DFT results

the gas-phase dissociative ionization e⁻ + RhCp(CO)(N2) → Rh(CO)(N2) + Cp⁺ + 2 e⁻ was studied in PBE0-D3(BJ)//ωB97X-D3(BJ) (remark: not checked against measurements), where its minimum energy thermochemically required for the reaction at 0 K equals 11.44 eV.
The band of the Si-O stretch of OH bonded to Si (mixed with the motion of the slab's own bonds; bend of OH bonded to Si; one mode per cell) at the reacting site after the step O-H* + Si2Cl6 → O-Si(SiCl3)Cl2* + HCl (SiCl3 = trichlorosilyl) on a-SiO$_2$ (4.1 OH/nm²) (1.5 nm² supercell) was studied in DFT-PBEsol (remark: one small patch, and a learned potential made the glass; the product may have lower forms), where its mean length of the bonds involved in the stretch equals 1.638 Å.
Within RPBE//rev-vdW-DF2, MoOCl$_2$(ads) → MoOCl(ads) + Cl(ads) on Si-terminated Mo$_5$Si$_3$(110) (remark: this method puts whole depositions too far uphill) is found to have a reaction energy at infinite separation of the adsorbed species of -0.17 eV.
An N atom (bonded to 2 H and N; donating an H bond to N) of intact adsorbed N2H4 on a-Si$_3$N$_4$ surface at coverages of 4.3 nm⁻² for NH$_2$ and 4.3 nm⁻² for NH (coverage = 0.86/nm2) was studied in PBEsol ΔSCF on r2SCAN+rVV10 geometries (remark: not checked against measurements; one small patch, and a learned potential made the glass; the surface is metastable, as it has a lower form), where its N 1s core-level shift with respect to N bound to 2 H and another N in gaseous N$_2$H$_4$ equals -1.59 eV.